DFT results

Formula	Symmetry	System	Functional	Remark	Result
β-Si3N4	P63/m	As on N's site, 6h N site, charge +2, As relaxed off the site, like an interstitial beside a vacancy, no free-carrier scattering, 1e20 defects/cm³	r2SCAN + T-matrix and Boltzmann transport	this method missed its lab check on dopants that give free carriers; the defect's scattering is probably a little low; this method makes the pure crystal's conductivity far too high	lattice thermal conductivity perpendicular to the c axis at 300 K 45.9 W/mK; c-axis lattice thermal conductivity κL at 300 K 74.0 W/mK
zincblende silicon carbide	-	carbon-site platinum (Pt_C), defects of charge +2 at 1 × 10²⁰ cm⁻³, no scattering by free electrons or holes	PBEsol (partly with r2SCAN force constants) + T-matrix and Boltzmann transport	the same calculation in r2SCAN missed its lab check on dopants that give free carriers; from a small supercell, whose images affect the defect strongly	lattice thermal conductivity at 300 K with defect scattering from the mass difference only 153 W/mK
alpha-Al2O3	R-3c	interstitial F, charge -1, no free-carrier scattering, 1e20 defects/cm³, averaged over directions	PBEsol (partly with r2SCAN force constants) + T-matrix and Boltzmann transport	the same calculation in r2SCAN missed its lab check on dopants that give free carriers; the defect's scattering is probably a little low	lattice thermal conductivity (T = 300 K, boundary mean free path Λb = 20 nm) 10.9 W/mK; lattice thermal conductivity (T = 300 K, boundary mean free path Λb = 100 nm) 17.5 W/mK; lattice thermal conductivity (T = 300 K, boundary mean free path Λb = 1000 nm) 25.7 W/mK
aluminum nitride (AlN)	-	aluminum-site iron (Fe_Al), defect conc. 1E20/cm3, q = -1, 4 unpaired e⁻, directional avg., excl. free-carrier scattering	HSE06 (partly with r2SCAN force constants) + T-matrix and Boltzmann transport	the same calculation in r2SCAN missed its lab check on dopants that give free carriers; the defect's scattering is probably a little low; leaves out scattering by the defect's spin or reorientation	lattice thermal conductivity (T = 300 K, boundary mean free path Λb = 20 nm) 28.9 W/mK; lattice thermal conductivity (T = 300 K, boundary mean free path Λb = 100 nm) 59.1 W/mK; lattice thermal conductivity (T = 300 K, boundary mean free path Λb = 1000 nm) 92.4 W/mK
magnesium oxide (MgO)	-	magnesium-site silver (Ag_Mg), defects of charge -1, ignoring scattering from mobile carriers	PBEsol (partly with r2SCAN force constants) + T-matrix and Boltzmann transport	the same calculation in r2SCAN missed its lab check on dopants that give free carriers; the defect's scattering is probably a little low	lattice thermal conductivity at 300 K for a defect concentration of 1 × 10¹⁷ cm⁻³ 54.2 W/mK; lattice thermal conductivity at 300 K for a defect concentration of 1 × 10¹⁸ cm⁻³ 53.9 W/mK; phonon contribution to the thermal conductivity at 300 K with 1 × 10¹⁹ defects per cm³ 51.5 W/mK; κ_latt(300 K) at a defect concentration of 1×10²⁰ cm⁻³ 40.0 W/mK; lattice thermal conductivity at 300 K for a defect concentration of 1 × 10²¹ cm⁻³ 17.4 W/mK
zinc-blende AlAs	F-43m	C on Al's site, charge +1, no free-carrier scattering, 1e20 defects/cm³	HSE06 (partly with r2SCAN force constants) + T-matrix and Boltzmann transport	the same calculation in r2SCAN missed its lab check on dopants that give free carriers; the defect's scattering is probably a little low	κ_lat at 300 K with the defect modeled as a pure force-constant perturbation 49.2 W/mK
c-boron arsenide	-	boron-site molybdenum (Mo_B), 1 × 10^20 defects per cm^3, each with charge +1 and 2 unpaired electrons, no phonon scattering by free carriers	HSE06 (partly with r2SCAN force constants) + T-matrix and Boltzmann transport	the same calculation in r2SCAN missed its lab check on dopants that give free carriers; leaves out scattering by the defect's spin or reorientation; from a small supercell, whose images affect the defect strongly	lattice thermal conductivity at 300 K with defect scattering from the mass difference only 185 W/mK; κ_lat at 300 K with the defect modeled as a pure force-constant perturbation 134 W/mK
indium gallium zinc oxide (ZnInGaO4)	R3m	zinc-site aluminum (Al_Zn), ordered structure, charge state +1, phonon-carrier scattering neglected, defect concentration 1×10²⁰ cm⁻³, directionally averaged	r2SCAN + T-matrix and Boltzmann transport	this method missed its lab check on dopants that give free carriers; the real, disordered material conducts heat much less well	lattice thermal conductivity at 300 K with defect scattering from the mass difference only 23.7 W/mK
c-boron nitride	-	boron-site phosphorus (P_B), defects of charge +2 at 1 × 10²⁰ cm⁻³, no scattering by free electrons or holes	PBEsol (partly with r2SCAN force constants) + T-matrix and Boltzmann transport	the same calculation in r2SCAN missed its lab check on dopants that give free carriers	lattice thermal conductivity at 300 K with defect scattering from the mass difference only 517 W/mK
indium phosphide (InP)	-	indium-site aluminum (Al_In), charge q = 0, n_def = 1×10²⁰ cm⁻³	r2SCAN + T-matrix and Boltzmann transport	this method missed its lab check	lattice thermal conductivity (T = 300 K, boundary mean free path Λb = 20 nm) 3.96 W/mK; lattice thermal conductivity (T = 300 K, boundary mean free path Λb = 100 nm) 9.15 W/mK; lattice thermal conductivity (T = 300 K, boundary mean free path Λb = 1000 nm) 20.0 W/mK
zincblende boron phosphide	F-43m	boron-site indium (In_B), neutral charge state	HSE06 (partly with r2SCAN force constants) + T-matrix and Boltzmann transport	the same calculation in r2SCAN missed its lab check; from a small supercell, whose images affect the defect strongly	lattice thermal conductivity at 300 K for a defect concentration of 1 × 10¹⁷ cm⁻³ 528 W/mK; lattice thermal conductivity at 300 K for a defect concentration of 1 × 10¹⁸ cm⁻³ 491 W/mK; phonon contribution to the thermal conductivity at 300 K with 1 × 10¹⁹ defects per cm³ 357 W/mK; κ_latt(300 K) at a defect concentration of 1×10²⁰ cm⁻³ 146 W/mK
gallium nitride (GaN)	-	gallium-site beryllium (Be_Ga), charge state -1, free-carrier scattering neglected, defect concentration 1 × 10²⁰ cm⁻³, directionally averaged	r2SCAN + T-matrix and Boltzmann transport	this method missed its lab check on dopants that give free carriers; the defect's scattering is probably a little low	κ_lat at 300 K with the defect modeled as a pure force-constant perturbation 171 W/mK
diamond (carbon)	-	silicon in an interstitial position (Si_i), q = -1, 1 unpaired spin, without phonon-carrier scattering	HSE06 (partly with r2SCAN force constants) + T-matrix and Boltzmann transport	the same calculation in r2SCAN missed its lab check on dopants that give free carriers; leaves out scattering by the defect's spin or reorientation; from a small supercell, whose images affect the defect strongly	lattice thermal conductivity at 300 K for a defect concentration of 1 × 10¹⁷ cm⁻³ 2590 W/mK; lattice thermal conductivity at 300 K for a defect concentration of 1 × 10¹⁸ cm⁻³ 2380 W/mK; phonon contribution to the thermal conductivity at 300 K with 1 × 10¹⁹ defects per cm³ 1570 W/mK; κ_latt(300 K) at a defect concentration of 1×10²⁰ cm⁻³ 602 W/mK
wurtzite zinc monoxide	P63mc	boron atom occupying a zinc lattice site, charge +1, no free-carrier scattering, 1e20 defects/cm³, averaged over directions	r2SCAN + T-matrix and Boltzmann transport	this method missed its lab check on dopants that give free carriers; the defect's scattering is probably a little low	lattice thermal conductivity (T = 300 K, boundary mean free path Λb = 20 nm) 9.15 W/mK; lattice thermal conductivity (T = 300 K, boundary mean free path Λb = 100 nm) 16.7 W/mK; lattice thermal conductivity (T = 300 K, boundary mean free path Λb = 1000 nm) 26.4 W/mK
gallium phosphide (GaP)	-	gallium-site arsenic (As_Ga), defects of charge +2 at 1 × 10²⁰ cm⁻³, no scattering by free electrons or holes	PBEsol (partly with r2SCAN force constants) + T-matrix and Boltzmann transport	the same calculation in r2SCAN missed its lab check on dopants that give free carriers; the defect's scattering is probably a little low	lattice thermal conductivity (T = 300 K, boundary mean free path Λb = 20 nm) 7.03 W/mK; lattice thermal conductivity (T = 300 K, boundary mean free path Λb = 100 nm) 17.3 W/mK; lattice thermal conductivity (T = 300 K, boundary mean free path Λb = 1000 nm) 42.1 W/mK
zincblende Ge0.5Si0.5	-	germanium-site copper (Cu_Ge), modeled as ordered, charge state q = -1, no phonon scattering by electrons or holes	r2SCAN + T-matrix and Boltzmann transport	this method missed its lab check on dopants that give free carriers; rough, as its electronic state depends on the k-points; the real, disordered material conducts heat much less well; sensitive to a small gap between the defect's levels	lattice thermal conductivity at 300 K for a defect concentration of 1 × 10¹⁷ cm⁻³ 125 W/mK; lattice thermal conductivity at 300 K for a defect concentration of 1 × 10¹⁸ cm⁻³ 108 W/mK; phonon contribution to the thermal conductivity at 300 K with 1 × 10¹⁹ defects per cm³ 70.8 W/mK; κ_latt(300 K) at a defect concentration of 1×10²⁰ cm⁻³ 29.5 W/mK